Q: What does r²SCAN+rVV10 give for ZrCl4 on clean monoclinic WO3(001) (undissociated, 0.92 molecules/nm²)?
A: The adsorbate charge state from Bader charge analysis (net charge, electron gain negative) is 0.12 e and the adsorption-induced change in vacuum level, ΔE_vac is 0.57 eV.

Q: What does harmonic transition-state theory on r²SCAN+rVV10//rev-vdW-DF2 give for the reaction CH2CHCH* → CH2CCH* + H* on Al-terminated Ni2Al3(10-11) (remark: the same calculation in rev-vdW-DF2 missed its lab check on barriers)?
A: The log10 k_fwd (s⁻¹) at 200 °C is 2.2, the log10 k_fwd (s⁻¹) at 300 °C is 4.1, the log10 k_fwd (s⁻¹) at 400 °C is 5.4 and the log₁₀(k_−1/s⁻¹), reverse step, per site with θ = 1 for each reacting adsorbate, T = 300 °C is 1.3.

Task: estimate the r²SCAN with semicore states result for an O atom (bonded to 3 Ga at 1.86 to 1.89 Å) in amorphous In-Ga oxide (In:Ga = 1:5) (defect-free, quenched sample 3) (remark: such values missed their lab check; a learned potential made the glass).
Answer: ¹⁷O NMR quadrupolar coupling parameter C_Q 5.39 MHz

Task: estimate the r²SCAN result for silicon-site gallium in WSi2 (tungsten silicide) [I4/mmm] (chemical-potential range limited by precipitation of the pure elements or by vacancies forming spontaneously, without other compounds as competing phases) (remark: not checked against measurements; may not be converged with the cell's size).
Answer: solution energy of Ga under W-rich conditions, relative to bulk Ga -0.07 eV and solution energy of Ga under Si-rich conditions, relative to bulk Ga 0.39 eV

Task: estimate the r²SCAN with semicore states result for an In atom (bonded to 6 O at 2.05 to 2.38 Å) in amorphous mixed oxide of indium, gallium and zinc in the atomic proportions 2:3:1 (defect-free, melt-quenched sample 5) (remark: such values missed their lab check, which had only other elements; a learned potential made the glass).
Answer: ¹¹⁵In NQCC (C_Q) 186 MHz

Q: What does r²SCAN give for yttrium-site nickel in cubic yttrium sesquioxide [Ia-3] (at the Y site with 6 O neighbors (average distance 2.28 Å), spin moment 2 μB in the -1 charge state and 1 μB in the -2 charge state, with the -1 charge state in a metastable structure) (remark: one vibration describes it poorly; such barriers missed their lab check, and real ones can be far lower)?
A: The classical activation energy for electron capture at charge -1, from the CC diagram is 0.11 eV.

Task: estimate the r²SCAN result for an O atom (bonded to 4 In; 2.50 Å from the defect) at interstitial H (charge -1; as H on metal; nearest metals Zn at 1.8 Å, In at 1.9 Å, In at 2.9 Å, In at 3.3 Å and In at 3.4 Å) in amorphous mixed oxide of indium, gallium and zinc in the atomic proportions 10:1:1 (remark: such values missed their lab check; a learned potential made the glass; the structure isn't a minimum in HSE06; usually not the lowest form at this charge; the sign means little, as η is near 1).
Answer: ¹⁷O NMR quadrupolar coupling parameter C_Q 2.09 MHz and EFG asymmetry parameter η 0.95

Q: What does DD-RSH-CAM give for molybdenum-site indium in 3R-moly disulfide [R3m] (remark: a charge may not be stable; this method missed its lab check)?
A: The E_CBM - E(2−/3−) is 0.05 eV.